With a hydrogen-like model (on r2SCAN+rVV10's band mass), we obtain for the Li(i) defect in Al2BiP in #122 (remark: a hydrogen-like estimate) a donor energy level below the bottom of the conduction band of 0.03 eV and a deepest defect level measured from the nearest band edge of 0.03 eV.